Boltzmann equation in r2SCAN run on β-hafnium oxyphosphate finished: relative coherence contribution to the lattice thermal conductivity at 300 K (BTE, r2SCAN) = 6.00 %, lattice thermal conductivity anisotropy ratio κ_max/κ_min at 300 K (BTE, r2SCAN) = 1.51, κ_lat along the lowest-conductivity axis (T = 300 K, r²SCAN) = 5.10 W/(m·K), mean relative phonon linewidth at 300 K (BTE, r2SCAN) = 1.70 %, r2SCAN BTE lattice thermal conductivity at 300 K, averaged over x, y and z = 5.99 W/(m·K)
r2SCAN run on ScMnCo4Al2 (space group P4/mmm) finished: heat of formation = -0.37 eV per atom